Calculated properties

compound; space group; system; theory; remark; result
surface reaction AlHBr_ads → AlBr_ads + H_ads on single-crystal Mo(110); -; -; harmonic transition-state theory on r2SCAN+rVV10//rev-vdW-DF2; "the same calculation in rev-vdW-DF2 missed its lab check on barriers; a bond is so stretched that an adsorbate may be little more than its pieces"; "log10 k_fwd (s⁻¹) at 200 °C 11.8; log10 k_fwd (s⁻¹) at 300 °C 12.1; log10 k_fwd (s⁻¹) at 400 °C 12.3"
NH₂/NH-terminated amorphous Si₃N₄ (4.3 NH₂/nm², 4.3 NH/nm²); -; Si3H8 adsorbed, 1.16 nm² cell, gas at 10 Pa; transition-state theory on r2SCAN+rVV10; "not checked against measurements; one patch of a glass that a learned potential made; the slab has a lower form"; log10 θ_eq of the intact molecule at 250 °C, neglecting reactions -8.0
silicon-I; -; nearest-neighbor Va_Si–Te_Si pair, net spin 1 μB at charge -1 and 0 μB at charge -2; HSE; "it has rearranged away from the named sites; such energies were too low in their lab check"; "vertical electron photoionization energy of the defect in charge state -2 0.38 eV; E_em^vert (h⁺ capture, initial q = -2) 0.76 eV"
c-indium oxide; -; Au_In, in its lowest form at each charge; r²SCAN; not checked against measurements; "relaxation volume of the defect with charge 0 2.6 Å³; biaxial strain coefficient of the defect formation energy ((001) plane, tensile positive), lowest value over all orientations, charge state 0 -59 meV/%; largest (most positive or least negative) strain derivative of the formation energy among defect orientations, (001) biaxial tension, q = 0 -2 meV/%; dE_f/dε for uniaxial stress ∥ [110] (ε > 0 in tension, q = 0, min. over orientations) -61 meV/%; highest slope of formation energy vs. tensile strain among defect orientations, uniaxial stress along [110], charge 0 59 meV/%"
beta-Ga2O3; C2/m; Si on Ga's site, tetrahedral Ga site, charge +1, no free-carrier scattering, 1e20 defects/cm³, axes b < c < a; HSE06 (partly with r2SCAN force constants) + T-matrix and Boltzmann transport; "the same calculation in r2SCAN missed its lab check on dopants that give free carriers; the defect's scattering is probably a little low"; "κ_L along a at 300 K 11.2 W/(m K); κ_L along b at 300 K 17.3 W/(m K); lattice thermal conductivity κ_L along c* at 300 K 15.0 W/(m K)"
periodically repeated stack of (100)-oriented TiO₂ and ZrO₂ layers on a common anatase lattice; -; 1 and 1 cation planes in turn, stress-free, space group P21/m, the ideal anatase cell's axes, single domain at 0 K and fixed strain; GGA-PBEsol; the same calculation in r2SCAN+rVV10 missed its lab check; "mean static dielectric constant ε_0 28.5; out-of-plane static relative permittivity 22.2; static κ along the a axis 22.5; b-axis static dielectric constant 43.7; static relative permittivity along the c axis 19.4"
reduced-density amorphous InGaZnO₄ (ρ = 5.24 g cm⁻³); -; "O atom (bonded to 2 Ga and 1 Zn; 3.53 Å from the defect) at interstitial H (charge -1; as a hydroxyl; nearest metals Ga at 2.4 Å, Zn at 2.5 Å, Zn at 2.5 Å, In at 2.6 Å and In at 3.1 Å)"; r²SCAN; "not checked against measurements; a learned potential made the glass; metals trap two of the electrons, and in HSE06 such forms are almost never as stable as charge +1; includes a lasting rearrangement of the glass; without the cell's charged background, about 0.2 eV higher per unit of positive charge; with the core hole its sign may differ"; "initial-state O 1s core-level binding energy shift relative to the O average in the defect-free film -0.29 eV; initial-state ΔBE(O 1s) vs. the same atom without the defect -0.47 eV"
sellaite (magnesium fluoride); -; Cuᵢ; HSE; -; "d_NN(Cu–F) at q = +2 1.83 Å; d_NN(Cu–F) at q = +1 1.91 Å; d_NN(Cu–F) at q = -1 2.39 Å"
WSi2; I4/mmm; Ru on W's site, rich limits set by the pure elements or spontaneous vacancies, ignoring other compounds; r²SCAN; "not checked against measurements; may not be converged with the cell's size"; "heat of solution of bulk ruthenium at the W-rich limit 0.38 eV; heat of solution of bulk ruthenium at the Si-rich limit -0.56 eV"
amorphous InGaZnO_x (In/Ga/Zn molar ratio 4/2/3); -; "H atom (neighbours In at 1.83 Å (which has 5 O), In at 2.16 Å (5 O); nearest O at 2.43 and 2.79 Å) at an O vacancy holding one H (charge +1; as H on metal; the missing O was bonded to 3 In; nearest metals In at 2.0 Å, In at 2.5 Å, Zn at 2.8 Å, In at 2.9 Å and In at 3.3 Å)"; LAK on r2SCAN geometries; "such values missed their lab check, which had only other elements; a learned potential made the glass"; "nuclear quadrupole coupling constant C_Q of ²H 0.055 MHz; η (EFG) 0.18"
Ir(C₂H₄)(CO)₃* → Ir(CO)₃* + C₂H₄* on Al/Ir-terminated IrAl(110); -; -; harmonic transition-state theory on optB88-vdW//rev-vdW-DF2; "the same calculation in rev-vdW-DF2 missed its lab check on barriers; the barrier may be too low, as DFT didn't follow the whole path; the barrier may be far too high, as the path may not begin at the reactant's lowest pose"; "log10 k_fwd (s⁻¹) at 200 °C 6.8; log10 k_fwd (s⁻¹) at 300 °C 8.0; log10 k_fwd (s⁻¹) at 400 °C 8.9; log10 of the reverse reaction rate per site in s⁻¹ at unit coverages and 300 °C 4.0"
dissociative electron capture by gaseous SnH(OH)₃ to give Sn(OH)₃ + H⁻; -; -; CCSD(T)//ωB97X-D3(BJ); not checked against measurements; thermochemical reaction threshold ΔE(0 K) 2.38 eV
surface reaction CHCHCCH_ads → CHCCHC_ads + H_ads on single-crystal Ru(101̄5); -; -; RPBE//rev-vdW-DF2; -; reaction barrier measured from the adsorbed reactant 0.33 eV
the reaction cyclo[C(CH2)CHCHCHCH]* → cyclo[C(CH)CHCHCHCH]* + H* on Rh(211); -; -; harmonic transition-state theory on RPBE//rev-vdW-DF2; -; "log10 k_fwd (s⁻¹) at 200 °C 4.9; log10 k_fwd (s⁻¹) at 300 °C 6.2; log10 k_fwd (s⁻¹) at 400 °C 7.2; log10 of the reverse reaction rate per site in s⁻¹ at unit coverages and 300 °C 9.0; log10 of the reactive uptake coefficient per gas-surface collision at T = 300 °C 0.0"
gas-phase W-atom loss from the W(NO)⁺ cation to form NO⁺; -; -; ωB97M-V//ωB97X-D3(BJ); "not checked against measurements; a ground state's spin is unsure"; dissociation energy D_0 4.14 eV
ligand exchange between ZrF₄ and SiH₃N(CH₃)₂ to give Zr(N(CH₃)₂)F₃ and SiH₃F in the gas phase; -; -; ωB97X-D3(BJ); -; "length of the reacting Zr–F bond in the first reactant 1.90 Å; Mayer bond order of the first reactant's reacting zirconium–fluorine bond 0.92; atomic charge of Zr in the first reactant from Hirshfeld population analysis 1.06 e; d(Si–N) of the reacting bond in the second reactant 1.72 Å; second-reactant Mayer bond order for the Si–N bond that undergoes reaction 1.11; Hirshfeld charge on Si in the second reactant 0.34 e"
gas-phase reaction SiMe3(NEt2) + NH3 → SiMe3(NH2) + HNEt2; -; -; PBE0-D3(BJ); -; "magnitude of the imaginary frequency at the transition state 1021 cm-1; transition-state N-H bond length (bond being broken) 1.383 Å; transition-state Si-N bond length (bond being broken) 1.921 Å; N-H distance of the forming bond at the TS 1.194 Å; Si-N distance of the forming bond at the TS 2.119 Å"
3C polytype of SiC (F-43m) with gallium substituting for 3.12% of the silicon at a dopant density of 1.5×10²¹ cm⁻³; -; periodic array of neutral dopants, at the undoped r2SCAN lattice, no spin-orbit coupling; r²SCAN; not checked against measurements; "change in energy with doping of the lowest level arising from valence band edge splitting -0.588 eV; spectral weight carried by the lowest component of the split valence band maximum 10 %; energy shift upon doping of the second-lowest component of the split valence band maximum 0.134 eV; spectral weight of the second-lowest sublevel of the split valence band edge 88 %"
tetragonal (P42/nmc) ZrO2 with uncompensated vacancies on 1.56% of the O sites; -; clamped to the polar phase's (111) plane at +2% biaxial strain, in its own lowest orientation, Zr32O63 cell; r2SCAN+rVV10; -; "volume per cation site 34.21 Å³; mean in-plane stress (tensile positive) 4.3 GPa"
theta-alumina; -; nearest-neighbor Va_Al–Ga_Al pair, in the lowest form on its migration path; GGA-PBEsol; "a rival form or path lies close; not checked against measurements"; "lowest principal value of the elastic dipole tensor for q = -3, E_F = E_VBM (positive = expansive) -5.6 eV; middle principal elastic dipole moment at charge -3, Fermi level at VBM (sign convention: positive expands the crystal) 9.1 eV; largest principal value of the elastic dipole tensor in charge state -3 with the Fermi level at the VBM (positive for lattice expansion) 12.2 eV"
breaking of the Si-Ge bond in a cluster model of SiGe, SiH(SiH₃)₂-GeH₃, on reaction with OH⁻ in the aqueous phase; -; 3 further explicit waters, etchant at 1 mol/L, associative path; ωB97M-V/SMD//B3LYP-D4; "this method missed its lab check; ωB97M-V's barriers for Ge and SiGe are far above those from measured etch rates"; "Gibbs free energy barrier at 25 °C (largest rise from the reactants or any preceding minimum) 56.8 kJ mol⁻¹; base-10 logarithm of the per-bond Eyring rate in s⁻¹ at 25 °C and an etchant concentration of 1 mol L⁻¹ 2.8; per-bond log_10(k_TST/L mol⁻¹ s⁻¹) at 25 °C in the dilute limit 2.8"
amorphous InGaZnO_x (In/Ga/Zn molar ratio 1/3/6); -; "O atom (bonded to 2 Ga and 1 Zn; 3.44 Å from the defect) at an O vacancy holding one H (charge +1; as H on metal; the missing O was bonded to 1 In and 2 Zn; nearest metals Zn at 1.9 Å, In at 2.1 Å, Zn at 2.4 Å, Zn at 3.0 Å and Zn at 3.0 Å)"; HSE06 on r2SCAN geometries; "such values missed their lab check; a learned potential made the glass"; C_Q(¹⁷O) 5.70 MHz
amorphous InGaZnO_x (In/Ga/Zn molar ratio 10/1/1); -; "In atom (bonded to 5 O; 3.82 Å from the defect) at an O vacancy (charge +2; the missing O was bonded to 3 In; nearest metals In at 1.9 Å, In at 2.2 Å, In at 2.6 Å, In at 3.5 Å and In at 3.7 Å)"; HSE06 on r2SCAN geometries; "such values missed their lab check, which had only other elements; a learned potential made the glass; the structure isn't a minimum in HSE06; includes a lasting rearrangement of the glass"; quadrupole coupling constant C_Q of ¹¹⁵In -232 MHz
4H-silicon carbide; P6₃mc; diffusion of the Bi_Si-Va_Si complex, path: the lowest for long-range travel within one plane, charge +1; HSE; "a rival form or path lies close; the supercell may bias an open shell's anisotropy; not checked against measurements"; "dE_m/dε for in-plane biaxial strain, (001) plane (ε > 0 in tension) -336 meV/%; (∂E_m/∂ε)_min over orientations, uniaxial stress along [100], tension positive -204 meV/%; maximum strain derivative of the migration barrier over orientations, uniaxial stress along [100] (tensile strain positive) -23 meV/%"